Crystal  Case  Theory  Remark  Result
a-In–Ga–Zn–O with cation ratio In:Ga:Zn = 4:2:3  In atom (neighbours O at 2.03, 2.08, 2.09 and 2.54 Å; nearest metal Ga at 3.05 Å; 1.94 Å from the defect) with the most spin in its sphere at an O vacancy (charge +1; the missing O was bonded to 2 In and 2 Zn; nearest metals In at 1.9 Å, Zn at 2.2 Å, In at 2.3 Å, Zn at 2.6 Å and In at 3.4 Å)  LAK on r2SCAN geometries  a learned potential made the glass; this form is never the stable one in HSE06  net s spin on the atom (in its PAW sphere) 0.086 electrons; net p spin on the atom (in its PAW sphere) 0.080 electrons; net d spin on the atom (in its PAW sphere) 0.003 electrons
monoclinic (P21/c) ZrO2 with Mg on 3.12% of the cation sites and compensating vacancies on 1.56% of the O sites  clamped to the polar phase's (111) plane at +3% biaxial strain, in its own lowest orientation, one quasi-random Zr31MgO63 cell  DFT (LDA)  not checked against measurements; the polar phase is strongly distorted  energy relative to the polar Pca21 film -42.9 meV per formula unit